| formula | space group | system | functional | remark | result |
|---|---|---|---|---|---|
| Al$_3$ScO$_6$ | R$\bar{3}$ | - | PBEsol | - | lowest q = 0 optical phonon frequency ν$_{opt}$ (minus sign if imaginary) 67.66 1/cm; average high-frequency dielectric constant 3.805; long-wavelength refractive index n$_∞$ averaged over polarisation directions 1.951; Δn (n$_e$ − n$_o$) -0.024 |
| WZnAl2 | I-4m2 | at 15 GPa | PET-MAD-S 1.6 (machine-learned potential) | - | lowest q = 0 optical phonon frequency ν$_{opt}$ (minus sign if imaginary) 169.5 1/cm |
| RuRh2Pt | I-4m2 | +1.5% uniaxial strain along [001] | r2SCAN | - | lowest q = 0 optical phonon frequency ν$_{opt}$ (minus sign if imaginary) 151.6 1/cm |
| VPtGa | P6$_3$/mmc | - | PBEsol | not the ground state; doubtful | lowest q = 0 optical phonon frequency ν$_{opt}$ (minus sign if imaginary) -49.99 1/cm |
| ZrAuAl | P6$_3$/mmc | +3% axial strain along [11$\bar{2}$0] at fixed cross-section | PBEsol | - | lowest q = 0 optical phonon frequency ν$_{opt}$ (minus sign if imaginary) -44.92 1/cm |
| RbLiGeF$_6$ | P312 | applied [0001]–[1$\bar{1}$00] shear of +2.4% | r2SCAN | - | lowest q = 0 optical phonon frequency ν$_{opt}$ (minus sign if imaginary) 61.51 1/cm; average high-frequency dielectric constant 1.866; long-wavelength refractive index n$_∞$ averaged over polarisation directions 1.366 |
| wurtzite cadmium selenide | P6$_3$mc | +2% biaxial strain in (10$\bar{1}$0), no Poisson relaxation | Stillinger-Weber (force field) | - | lowest q = 0 optical phonon frequency ν$_{opt}$ (minus sign if imaginary) 72.21 1/cm |
| Ga$_3$P$_2$Sb | I$\bar{4}$m2 | P = 6 GPa | r2SCAN | - | lowest q = 0 optical phonon frequency ν$_{opt}$ (minus sign if imaginary) 66.71 1/cm; average lattice thermal conductivity at 300 K 28.86 W/(m·K); κ$_L$ perpendicular to c at 300 K 32.81 W/(m·K); Tr(κ$_L$)/3 at 300 K with zero isotopic mass variance 30.10 W/(m·K) |
| BaNi3Li2 | P6/mmm | - | HSE06 | - | lowest q = 0 optical phonon frequency ν$_{opt}$ (minus sign if imaginary) 29.85 1/cm |
| Rb2PdTeSe | Imm2 | - | r2SCAN+D3(BJ)-ATM | - | lowest q = 0 optical phonon frequency ν$_{opt}$ (minus sign if imaginary) 48.78 1/cm; average high-frequency dielectric constant 6.183; long-wavelength refractive index n$_∞$ averaged over polarisation directions 2.487 |
| CuGa3Bi2Se2 | P-4m2 | - | HSE06 | - | lowest q = 0 optical phonon frequency ν$_{opt}$ (minus sign if imaginary) 31.92 1/cm |
| Ag$_4$LiI$_5$ | R$\bar{3}$m | using the Na$_4$LiI$_5$ cell parameters | r2SCAN | - | lowest q = 0 optical phonon frequency ν$_{opt}$ (minus sign if imaginary) -59.21 1/cm; average high-frequency dielectric constant 5.241; long-wavelength refractive index n$_∞$ averaged over polarisation directions 2.289 |
| MgCdZn$_4$S$_6$ | Pmm2 | - | PBEsol | - | lowest q = 0 optical phonon frequency ν$_{opt}$ (minus sign if imaginary) 44.54 1/cm; average high-frequency dielectric constant 5.778; average lattice thermal conductivity at 300 K 11.28 W/(m·K); Tr(κ$_L$)/3 at 300 K with zero isotopic mass variance 11.81 W/(m·K); long-wavelength refractive index n$_∞$ averaged over polarisation directions 2.404 |
| Ca$_2$Mg$_2$AsS$_2$Cl | Imm2 | - | PBEsol | - | lowest q = 0 optical phonon frequency ν$_{opt}$ (minus sign if imaginary) -52.07 1/cm; average high-frequency dielectric constant 6.182; long-wavelength refractive index n$_∞$ averaged over polarisation directions 2.486 |
| NbTa$_2$Mo$_3$ | Amm2 | - | PBEsol | - | lowest q = 0 optical phonon frequency ν$_{opt}$ (minus sign if imaginary) 120.4 1/cm; dimensionless electron–phonon coupling λ$_{el}$-ph 0.315; electronic mean free path ℓ at 300 K 12.87 nm |
| zinc aluminate spinel | - | - | PET-OMAD-S (machine-learned potential) | - | lowest q = 0 optical phonon frequency ν$_{opt}$ (minus sign if imaginary) 185.5 1/cm |